Calculations on the reaction SiHCl3(g) → SiHCl2* + Cl* (dissociative adsorption) at two top atoms that surface each other across a trough (bare Si and bare Si) on otherwise H-covered Si(110) (1.25 nm² cell) with r2SCAN+rVV10 yield a formed Si-Si bond length in the final state (FS) of 2.37 angstrom and a new Cl-Si bond length in the product of 2.09 angstrom.